Computed values

1. AgCu$_2$Al (space group #187): rev-vdW-DF2 V/N 17 Å^3/atom
2. LuHgSn (space group #216): PET-OMAD-S (machine-learned potential) isotropic shear modulus μ (Hill approximation) 5.17 GPa, Young's modulus (Voigt–Reuss–Hill average) 15.11 GPa, second-order elastic constant C$_{11}$ 69.40 GPa, second-order elastic constant C$_{12}$ 60.87 GPa, second-order elastic constant C$_{44}$ 5.89 GPa, ν$_H$ 0.461
3. tetragonal CsO2 (space group I4/mmm), +1% biaxial strain in the (110) plane: CHGNet 0.3.0 (machine-learned potential) E$_{strain}$ 0.605 meV atom⁻¹, mean in-plane stress (negative in compression) 0.357 GPa
4. 3C-silicon carbide (space group #216): GGA-PBEsol unit-cell edge length a 4.359 angstrom, mass density 3.215 g/cc, mean nearest-neighbour distance 1.888 angstrom, minimum nearest-neighbour distance for Si 1.888 angstrom; vs observed: a = 4.35 Å (fcc), density 3.2 g/cm³ (3C, 300 K)